DFT results

SrCuBi in I41md
functional: PET-OMat-S (machine-learned potential)
shear modulus (Hill average): 20.72 GPa
Young's modulus (Hill average): 52.82 GPa
elastic constant C11: 65.90 GPa
elastic constant C12: 20.00 GPa
elastic constant C13: 24.44 GPa
elastic constant C33: 85.53 GPa

Er2AsO2 in I4/mmm
functional: SevenNet-l3i5 (machine-learned potential)
shear modulus (Hill average): 27.13 GPa
Young's modulus (Hill average): 72.56 GPa
elastic constant C11: 153.1 GPa
elastic constant C12: 86.01 GPa
elastic constant C13: 27.32 GPa
elastic constant C33: 110.6 GPa

Sn2CGe in P3m1
functional: PET-MAD-S 1.6 (machine-learned potential)
shear modulus (Hill average): 37.43 GPa
Young's modulus (Hill average): 95.72 GPa
elastic constant C11: 120.2 GPa
elastic constant C12: 41.90 GPa
elastic constant C13: 41.55 GPa
elastic constant C33: 163.5 GPa

ZnK2SiTe4 in I-42m
functional: PET-OMat-S+D3(BJ) (machine-learned potential)
shear modulus (Hill average): 12.74 GPa
Young's modulus (Hill average): 31.71 GPa
elastic constant C11: 33.33 GPa
elastic constant C12: 13.18 GPa
elastic constant C13: 10.18 GPa
elastic constant C33: 55.38 GPa

LaCaNaBr6 in P3
functional: PET-MAD-S 1.6 (machine-learned potential)
shear modulus (Hill average): 15.65 GPa
Young's modulus (Hill average): 41.03 GPa
elastic constant C11: 52.28 GPa
elastic constant C12: 23.28 GPa
elastic constant C13: 30.78 GPa
elastic constant C33: 51.39 GPa

SnSiO4 in C2221
functional: GGA-PBEsol
shear modulus (Hill average): 15.82 GPa
Young's modulus (Hill average): 31.59 GPa
Poisson's ratio (Hill average): -0.001
longitudinal speed of sound in a polycrystal: 2.974 km/s
transverse speed of sound in a polycrystal: 2.104 km/s

TiVTa2C4 in P2/m
functional: PET-MAD-S 1.6 (machine-learned potential)
shear modulus (Hill average): 168.4 GPa
Young's modulus (Hill average): 408.1 GPa
Poisson's ratio (Hill average): 0.212
longitudinal speed of sound in a polycrystal: 6.711 km/s
transverse speed of sound in a polycrystal: 4.058 km/s
elastic Debye temperature: 613.3 K

Ti2TaC in P6_3/mmc
functional: MACE-MPA-0 (machine-learned potential)
remark: doubtful: the cell is unstable against strain in DFT
shear modulus (Hill average): 23.38 GPa
Young's modulus (Hill average): 67.27 GPa
elastic constant C11: 263.1 GPa
elastic constant C12: 220.6 GPa
elastic constant C13: 113.5 GPa
elastic constant C33: 248.8 GPa

HgAsAlSeTe3 in P1
functional: PET-OMAD-S (machine-learned potential)
shear modulus (Hill average): 9.29 GPa
Young's modulus (Hill average): 24.53 GPa
Poisson's ratio (Hill average): 0.321
longitudinal speed of sound in a polycrystal: 2.409 km/s
transverse speed of sound in a polycrystal: 1.238 km/s
elastic Debye temperature: 133.0 K

Al2LaYSi2 in P-3m1
functional: PET-OMAD-S (machine-learned potential)
shear modulus (Hill average): 50.47 GPa
Young's modulus (Hill average): 124.8 GPa
elastic constant C11: 155.4 GPa
elastic constant C12: 70.13 GPa
elastic constant C13: 39.88 GPa
elastic constant C33: 116.2 GPa

ordered Cu2Si0.5Ge0.5Te3 in Cm
functional: PET-OMat-S (machine-learned potential)
shear modulus (Hill average): 20.69 GPa
Young's modulus (Hill average): 54.63 GPa
Poisson's ratio (Hill average): 0.320
longitudinal speed of sound in a polycrystal: 3.696 km/s
transverse speed of sound in a polycrystal: 1.900 km/s
elastic Debye temperature: 211.0 K

NaRa2O6Cl in Fm-3m
functional: PET-MAD-S 1.6 (machine-learned potential)
shear modulus (Hill average): 54.42 GPa
Young's modulus (Hill average): 134.5 GPa
elastic constant C11: 144.9 GPa
elastic constant C12: 54.88 GPa
elastic constant C44: 61.76 GPa
Poisson's ratio (Hill average): 0.236

Ni2Nb in Immm
functional: PET-OMat-S (machine-learned potential)
shear modulus (Hill average): 59.40 GPa
Young's modulus (Hill average): 161.1 GPa
Poisson's ratio (Hill average): 0.356
longitudinal speed of sound in a polycrystal: 5.480 km/s
transverse speed of sound in a polycrystal: 2.592 km/s
elastic Debye temperature: 367.7 K

Ag7Si in Fm-3m
functional: GFN1-xTB (tight binding)
shear modulus (Hill average): 18.60 GPa
Young's modulus (Hill average): 52.96 GPa
elastic constant C11: 131.0 GPa
elastic constant C12: 107.3 GPa
elastic constant C44: 25.18 GPa
Poisson's ratio (Hill average): 0.423

MgBaNF in P4/nmm
functional: PET-MAD-S 1.6+D3(BJ) (machine-learned potential)
shear modulus (Hill average): 33.69 GPa
Young's modulus (Hill average): 86.61 GPa
elastic constant C11: 140.5 GPa
elastic constant C12: 20.92 GPa
elastic constant C13: 38.60 GPa
elastic constant C33: 128.2 GPa

CdRh3 in P6_3/mmc
functional: GGA-PBEsol
shear modulus (Hill average): 67.25 GPa
Young's modulus (Hill average): 182.7 GPa
elastic constant C11: 321.3 GPa
elastic constant C12: 177.7 GPa
elastic constant C13: 137.6 GPa
elastic constant C33: 384.3 GPa

ZnTl2SnAs4 in I-42m
functional: GGA-PBEsol
shear modulus (Hill average): 24.97 GPa
Young's modulus (Hill average): 64.72 GPa
elastic constant C11: 73.67 GPa
elastic constant C12: 42.65 GPa
elastic constant C13: 42.02 GPa
elastic constant C33: 75.20 GPa

PdCoGe2Si2 in R-3m
functional: PET-OMat-S (machine-learned potential)
shear modulus (Hill average): 39.69 GPa
Young's modulus (Hill average): 107.1 GPa
elastic constant C11: 174.3 GPa
elastic constant C12: 106.3 GPa
elastic constant C13: 86.13 GPa
elastic constant C33: 160.4 GPa

CuScSe2 in P-3m1
functional: MACE-MPA-0+D3(BJ) (machine-learned potential)
shear modulus (Hill average): 21.56 GPa
Young's modulus (Hill average): 59.60 GPa
elastic constant C11: 126.8 GPa
elastic constant C12: 61.48 GPa
elastic constant C13: 57.07 GPa
elastic constant C33: 159.1 GPa

ordered In0.8Al0.2P in Imm2
functional: PET-OMAD-S (machine-learned potential)
shear modulus (Hill average): 32.05 GPa
Young's modulus (Hill average): 83.07 GPa
highest zone-centre vibration of the computed cell: 407.3 cm⁻¹
Poisson's ratio (Hill average): 0.296
Vickers hardness (empirical estimate): 4.839 GPa
longitudinal speed of sound in a polycrystal: 5.023 km/s

IrCoCeGe2 in I-4m2
functional: PET-OMat-S (machine-learned potential)
shear modulus (Hill average): 67.22 GPa
Young's modulus (Hill average): 171.2 GPa
elastic constant C11: 196.7 GPa
elastic constant C12: 86.45 GPa
elastic constant C13: 93.26 GPa
elastic constant C33: 196.1 GPa

ordered Ga0.75Al0.25Sb0.5As0.5 in Amm2
functional: MACE-MPA-0 (machine-learned potential)
shear modulus (Hill average): 27.94 GPa
Young's modulus (Hill average): 71.36 GPa
highest zone-centre vibration of the computed cell: 306.1 cm⁻¹
energy of mixing from Ga3AlSb4 and Ga3AlAs4 in the Amm2 structure: 26.05 meV/atom
Poisson's ratio (Hill average): 0.277
Vickers hardness (empirical estimate): 4.218 GPa

FePt4 in I4/m
functional: MACE-MPA-0 (machine-learned potential)
shear modulus (Hill average): 85.15 GPa
Young's modulus (Hill average): 228.6 GPa
elastic constant C11: 337.0 GPa
elastic constant C12: 180.2 GPa
elastic constant C13: 206.7 GPa
elastic constant C33: 313.8 GPa

Cd4BeSeTe4 in I-4m2
functional: PET-OMAD-S (machine-learned potential)
shear modulus (Hill average): 16.59 GPa
Young's modulus (Hill average): 44.38 GPa
elastic constant C11: 70.57 GPa
elastic constant C12: 25.25 GPa
elastic constant C13: 38.84 GPa
elastic constant C33: 62.78 GPa

Sc2HfPt2 in P-3m1
functional: PET-MAD-S 1.6 (machine-learned potential)
shear modulus (Hill average): 49.27 GPa
Young's modulus (Hill average): 130.8 GPa
elastic constant C11: 199.4 GPa
elastic constant C12: 102.2 GPa
elastic constant C13: 93.87 GPa
elastic constant C33: 162.4 GPa

Cd4Bi6O13 in Amm2
functional: GGA-PBEsol
shear modulus (Hill average): 21.09 GPa
Young's modulus (Hill average): 57.43 GPa
Poisson's ratio (Hill average): 0.362
longitudinal speed of sound in a polycrystal: 3.320 km/s
transverse speed of sound in a polycrystal: 1.544 km/s

Pt5ScP in P4/mmm
functional: PET-OMat-S (machine-learned potential)
shear modulus (Hill average): 70.87 GPa
Young's modulus (Hill average): 190.2 GPa
elastic constant C11: 277.0 GPa
elastic constant C12: 173.4 GPa
elastic constant C13: 147.6 GPa
elastic constant C33: 314.9 GPa

MgHfO3 in R32
functional: GGA-PBEsol
shear modulus (Hill average): 87.54 GPa
Young's modulus (Hill average): 221.0 GPa
elastic constant C11: 255.5 GPa
elastic constant C12: 127.2 GPa
elastic constant C13: 64.40 GPa

ordered AlZr0.5Ti0.5 in P4mm
functional: PET-OMAD-S (machine-learned potential)
shear modulus (Hill average): 30.26 GPa
Young's modulus (Hill average): 82.31 GPa
elastic constant C11: 129.7 GPa
elastic constant C12: 68.07 GPa
elastic constant C13: 92.38 GPa
elastic constant C33: 121.4 GPa

GaAsS4 in I-4
functional: PET-MAD-S 1.6+D3(BJ) (machine-learned potential)
shear modulus (Hill average): 17.12 GPa
Young's modulus (Hill average): 42.21 GPa
elastic constant C11: 44.25 GPa
elastic constant C12: 5.10 GPa
elastic constant C13: 26.63 GPa
elastic constant C33: 48.05 GPa

Bi2SnAu2 in P2_1/m
functional: PET-OMAD-S (machine-learned potential)
shear modulus (Hill average): 6.36 GPa
Young's modulus (Hill average): 18.38 GPa
Poisson's ratio (Hill average): 0.445
longitudinal speed of sound in a polycrystal: 2.309 km/s
transverse speed of sound in a polycrystal: 0.727 km/s
elastic Debye temperature: 83.56 K

TlPO4 in I-4
functional: SG4
shear modulus (Hill average): 5.36 GPa
Young's modulus (Hill average): 14.53 GPa
elastic constant C11: 28.20 GPa
elastic constant C12: 10.18 GPa
elastic constant C13: 15.28 GPa